formula, symmetry, system, method, remark, result
CaSbAsO6, P-31c, 300 K, DFT-r2SCAN, -, cubic forces at classical thermal displacements percent of harmonic 12; four phonon percent of heat carrying phonons scattering 3; tunnelling percent of conductivity 3
rubidium aluminum oxide (Rb3AlO3), C2/m, holes, HSE06 + SOC, "The holes are so heavy that they may hop rather than move in bands, which the calculation assumes", highest power factor over relaxation time (300 K) 6.1 ×10¹⁰ W/(m K² s); highest power factor over relaxation time (600 K) 7.8 ×10¹⁰ W/(m K² s); highest power factor over relaxation time (900 K) 7.4 ×10¹⁰ W/(m K² s)
RbBe2(BO3)F2 (rubidium beryllium fluoroborate), R32, electrons, HSE06 + SOC, -, Seebeck coefficient at 300 K (doping 1e+18 per cm³) -416 μV/K; Seebeck coefficient at 300 K (doping 1e+19 per cm³) -224 μV/K; Seebeck coefficient at 300 K (doping 1e+20 per cm³) -74 μV/K
iron ruthenium oxide (FeRuO4), P2_1/c, -, r2SCAN+U, -, nearest neighbours (Ru–O) 1.92 Å; nearest neighbours (Fe–O) 1.97 Å
NiCu2Zn intermetallic, P4/mmm, -, DFT-r2SCAN, -, highest mode slope 3.6 cm-1/GPa; highest mode Gruneisen parameter 2.28; least Gruneisen parameter of modes from 50 cm-1 1.81; bulk modulus 167 GPa
SrCaTeSe, R3m, electrons, HSE06 + SOC, -, highest power factor over relaxation time (300 K) 10 ×10¹⁰ W/(m K² s); highest power factor over relaxation time (600 K) 28 ×10¹⁰ W/(m K² s); highest power factor over relaxation time (900 K) 50 ×10¹⁰ W/(m K² s)
manganese indium chromium oxide (MnInCrO4), Imma, 600 K, r2SCAN+U, -, lattice thermal conductivity (a) 10 W/(m K); lattice thermal conductivity (b) 9.7 W/(m K); lattice thermal conductivity (c) 9.2 W/(m K)
WO3 (tungstic oxide), P2_1/c, holes, r2SCAN + SOC, -, highest power factor over relaxation time (300 K) 17 ×10¹⁰ W/(m K² s); highest power factor over relaxation time (600 K) 45 ×10¹⁰ W/(m K² s); highest power factor over relaxation time (900 K) 63 ×10¹⁰ W/(m K² s)